DFT results

Be2N6Si3Zn in Cm, #8 by hybrid DFT (HSE06) → bulk modulus in HSE06 229 GPa, shear modulus in HSE06 158 GPa, Young's modulus in HSE06 385 GPa
AlIn2 in P2_1/c, #14 by DFT (r2SCAN) → volume 23 Å³/atom
AsRuTa(100) slab in Pnma, #62 by DFT (r2SCAN) → surface energy 1.5 J/m2
Gd2O5V in P2_1/c, #14 by r2SCAN+U → volume 12 Å³/atom
BiMn2O6 in P-31m, #162 by r2SCAN+U → bulk modulus 176 GPa
Ca2Ge2O8 in P1, #1 by DFT (r2SCAN) → volume 14 Å³/atom
Ge3N4 in I-43d, #220 by DFT (r2SCAN) → density 5.77 g/cm³, energy above competing phases 58 meV/atom, cohesive energy 4.50 eV/atom; vs measured: Ge3N4 (phase not stated): density = 5.25 g/cm³ (300 K)
HfOs in Pm-3m, #221 by SCAN → density 18.38 g/cm³, states at Fermi level 0.14 per eV per atom
GdV in Cmcm, #63 by DFT (r2SCAN) → energy of formation 0.1 eV/atom
Mn4Sn in I4/m, #87 by DFT (r2SCAN) → largest atomic moment 3.78 μB, magnetisation 0.00 T, size of the spin polarisation at Fermi level 0.00 %, lead of parallel spins over the best other order -112 meV per magnetic atom
VCuSi2 in C2 by DFT (r2SCAN) → energy of formation -0.2 eV/atom
AgF3Ge in P2_1/c, #14 by DFT (r2SCAN) → calculated band gap 4.0 eV
CaO2Pd in Cmcm, #63 by DFT (r2SCAN) → volume 14 Å³/atom
CuGe3 in P-3m1, #164 by DFT (r2SCAN) → density 5.84 g/cm³, energy above competing phases 21 meV/atom, cohesive energy 3.86 eV/atom, states at Fermi level 0.11 per eV per atom
MnO5Sr3 in P4/mmm, #123 by r2SCAN+U → calculated band gap 1.2 eV
MoO4Si in C2/m, #12 by hybrid DFT (HSE06) → calculated least direct gap 1.47 eV, density 5.65 g/cm³
C2Hf2MgTa2 in Cm, #8 by DFT (r2SCAN) → volume 16 Å³/atom
SnTe2 in P-3m1, #164, no spin by r2SCAN+rVV10 → energy of formation -0.1 eV/atom
AgCoMoSiVZn in P-1, #2 by DFT (r2SCAN) → volume 13 Å³/atom
Zn2AlO2(AsO4) in Cmcm by r2SCAN+rVV10 → density 5.25 g/cm³, energy above competing phases 36 meV/atom, cohesive energy 4.74 eV/atom
Al8DyFe4 in I4/mmm, #139 by DFT (r2SCAN) → energy of formation -0.4 eV/atom
AgBiCa in F-43m, #216 by r2SCAN+rVV10 → volume 27 Å³/atom
K2Cu2TiTe4 in P42/mcm by DFT (r2SCAN) → bulk modulus 26 GPa
Bi2Mg8Te5 in P3m1, #156 by r2SCAN+rVV10 → calculated band gap 0.8 eV
O6RuW in P-1, #2 by r2SCAN+rVV10 → energy of formation -1.5 eV/atom
MgO6Sc2Si in P-1, #2, no spin by r2SCAN+U → volume 11 Å³/atom
Ir2O5Sr in P-1, #2 by r2SCAN+rVV10 → density 8.20 g/cm³, energy above competing phases 94 meV/atom, cohesive energy 5.39 eV/atom
Ba3N3Y in P1, #1 by DFT (r2SCAN) → density 4.75 g/cm³, energy above competing phases 128 meV/atom, cohesive energy 4.40 eV/atom, states at Fermi level 0.22 per eV per atom
N6SiW3 in P3, #143 by DFT (r2SCAN) → density 10.25 g/cm³, energy above competing phases 18 meV/atom, cohesive energy 6.45 eV/atom, states at Fermi level 0.01 per eV per atom
GeSnZr in P4/nmm, #129 by DFT (r2SCAN) → net moment 0.0 μB/atom
Co2Mn2VO6(PO4) in C2 by r2SCAN+U → shear modulus 60 GPa, Young's modulus 156 GPa
HfO2 in Pnma, #62 by r2SCAN+rVV10 → energy of formation -3.8 eV/atom; vs measured: HfO2 (phase not stated): formation enthalpy = -271 kcal/mol (298 K)